With DFT (r2SCAN), we obtain for Ge1 Rh4 Si3 (space group Pm) an interband part of Im ε(ω) at a photon energy of 3 eV of 18 and an interband part of Im ε(ω) at a photon energy of 5 eV of 11. Calculations on B6 Ba1 Ni12 (space group R-3m) with DFT (r2SCAN) yield an interband part of Im ε(ω) at a photon energy of 3 eV of 11 and an interband part of Im ε(ω) at a photon energy of 5 eV of 6.7. With r2SCAN+U, we obtain for AgCu3Ni4O12 (space group Im-3) an interband part of Im ε(ω) at a photon energy of 3 eV of 9.5 and an interband part of Im ε(ω) at a photon energy of 5 eV of 3.6. With DFT (r2SCAN), we obtain for Al4 Ca1 Ge2 Pt1 (space group R-3m) an interband part of Im ε(ω) at a photon energy of 0.5 eV of 35, an interband part of Im ε(ω) at a photon energy of 0.75 eV of 16, an interband part of Im ε(ω) at a photon energy of 1 eV of 11, an interband part of Im ε(ω) at a photon energy of 1.25 eV of 7.9, an interband part of Im ε(ω) at a photon energy of 1.5 eV of 12 and an interband part of Im ε(ω) at a photon energy of 2 eV of 12. With DFT (r2SCAN), we obtain for trinickel phosphide (space group Cmcm) an interband part of Im ε(ω) at a photon energy of 3 eV of 12 and an interband part of Im ε(ω) at a photon energy of 5 eV of 7.0. With DFT (r2SCAN), we obtain for Ti4CrIn3 (space group P4/mmm) an interband part of Im ε(ω) at a photon energy of 3 eV of 17 and an interband part of Im ε(ω) at a photon energy of 5 eV of 12. Calculations on LaNiRhGaP (space group P4/nmm) with DFT (r2SCAN) yield an interband part of Im ε(ω) at a photon energy of 3 eV of 12 and an interband part of Im ε(ω) at a photon energy of 5 eV of 9.8. Calculations on N2 Si1 Sr2 (space group Cmce) with DFT (r2SCAN) yield an interband part of Im ε(ω) at a photon energy of 0.5 eV of 7.5, an interband part of Im ε(ω) at a photon energy of 0.75 eV of 1.5, an interband part of Im ε(ω) at a photon energy of 1 eV of 0.61, an interband part of Im ε(ω) at a photon energy of 1.25 eV of 0.65, an interband part of Im ε(ω) at a photon energy of 1.5 eV of 0.93 and an interband part of Im ε(ω) at a photon energy of 2 eV of 1.6. With DFT (r2SCAN), we obtain for In1 Nb6 Te8 (space group P-6) an interband part of Im ε(ω) at a photon energy of 3 eV of 14 and an interband part of Im ε(ω) at a photon energy of 5 eV of 12. Calculations on Co1 Ge3 Zr1 (space group Cmmm) with DFT (r2SCAN) yield an interband part of Im ε(ω) at a photon energy of 0.5 eV of 34, an interband part of Im ε(ω) at a photon energy of 0.75 eV of 30, an interband part of Im ε(ω) at a photon energy of 1 eV of 19, an interband part of Im ε(ω) at a photon energy of 1.25 eV of 19, an interband part of Im ε(ω) at a photon energy of 1.5 eV of 21 and an interband part of Im ε(ω) at a photon energy of 2 eV of 24. Calculations on Y12Cu6Ga (space group Im-3) with DFT (r2SCAN) yield an interband part of Im ε(ω) at a photon energy of 0.5 eV of 71, an interband part of Im ε(ω) at a photon energy of 0.75 eV of 54, an interband part of Im ε(ω) at a photon energy of 1 eV of 38, an interband part of Im ε(ω) at a photon energy of 1.25 eV of 34, an interband part of Im ε(ω) at a photon energy of 1.5 eV of 22 and an interband part of Im ε(ω) at a photon energy of 2 eV of 16. Calculations on SrPd4Zn6 (space group P-6m2) with DFT (r2SCAN) yield an interband part of Im ε(ω) at a photon energy of 3 eV of 6.1 and an interband part of Im ε(ω) at a photon energy of 5 eV of 4.0. Calculations on Au7 Cu3 (space group C2/m) with DFT (r2SCAN) yield an interband part of Im ε(ω) at a photon energy of 3 eV of 7.7 and an interband part of Im ε(ω) at a photon energy of 5 eV of 4.9. Calculations on Ba2 Ga1 Pd4 Zn3 (space group P-4m2) with DFT (r2SCAN) yield an interband part of Im ε(ω) at a photon energy of 0.5 eV of 87, an interband part of Im ε(ω) at a photon energy of 0.75 eV of 48, an interband part of Im ε(ω) at a photon energy of 1 eV of 34, an interband part of Im ε(ω) at a photon energy of 1.25 eV of 26, an interband part of Im ε(ω) at a photon energy of 1.5 eV of 21 and an interband part of Im ε(ω) at a photon energy of 2 eV of 14. Calculations on Ca2 Ge1 In2 Sr1 (space group Cmcm) with DFT (r2SCAN) yield an interband part of Im ε(ω) at a photon energy of 3 eV of 10 and an interband part of Im ε(ω) at a photon energy of 5 eV of 5.7. Calculations on Ru1 Tc3 (space group P63/mmc) with DFT (r2SCAN) yield an interband part of Im ε(ω) at a photon energy of 3 eV of 35 and an interband part of Im ε(ω) at a photon energy of 5 eV of 12. With DFT (r2SCAN), we obtain for As1 S2 Sc3 (space group P-3m1) an interband part of Im ε(ω) at a photon energy of 3 eV of 5.3 and an interband part of Im ε(ω) at a photon energy of 5 eV of 6.1. Calculations on Ca1 Mn1 P2 V1 (space group I-4m2) with DFT (r2SCAN) yield an interband part of Im ε(ω) at a photon energy of 0.5 eV of 12, an interband part of Im ε(ω) at a photon energy of 0.75 eV of 18, an interband part of Im ε(ω) at a photon energy of 1 eV of 18, an interband part of Im ε(ω) at a photon energy of 1.25 eV of 13, an interband part of Im ε(ω) at a photon energy of 1.5 eV of 14 and an interband part of Im ε(ω) at a photon energy of 2 eV of 12. Calculations on Au1 In1 Ni1 Sc1 (space group F-43m) with DFT (r2SCAN) yield an interband part of Im ε(ω) at a photon energy of 3 eV of 12 and an interband part of Im ε(ω) at a photon energy of 5 eV of 8.1. Calculations on Mg1 Rh1 V1 (space group P4/nmm) with DFT (r2SCAN) yield an interband part of Im ε(ω) at a photon energy of 0.5 eV of 26, an interband part of Im ε(ω) at a photon energy of 0.75 eV of 41, an interband part of Im ε(ω) at a photon energy of 1 eV of 62, an interband part of Im ε(ω) at a photon energy of 1.25 eV of 57, an interband part of Im ε(ω) at a photon energy of 1.5 eV of 52 and an interband part of Im ε(ω) at a photon energy of 2 eV of 30. Calculations on Cu5 Ge1 Pd4 (space group P-1) with DFT (r2SCAN) yield an interband part of Im ε(ω) at a photon energy of 0.5 eV of 83, an interband part of Im ε(ω) at a photon energy of 0.75 eV of 46, an interband part of Im ε(ω) at a photon energy of 1 eV of 32, an interband part of Im ε(ω) at a photon energy of 1.25 eV of 28, an interband part of Im ε(ω) at a photon energy of 1.5 eV of 25 and an interband part of Im ε(ω) at a photon energy of 2 eV of 18. Calculations on La2Ni4ZnP3 (space group P-4m2) with DFT (r2SCAN) yield an interband part of Im ε(ω) at a photon energy of 3 eV of 11 and an interband part of Im ε(ω) at a photon energy of 5 eV of 8.9. Calculations on TiSiS (space group P4/nmm) with DFT (r2SCAN) yield an interband part of Im ε(ω) at a photon energy of 3 eV of 18 and an interband part of Im ε(ω) at a photon energy of 5 eV of 11. With DFT (r2SCAN), we obtain for Mg1 N1 Y2 (space group P63/mmc) an interband part of Im ε(ω) at a photon energy of 3 eV of 5.4 and an interband part of Im ε(ω) at a photon energy of 5 eV of 5.8.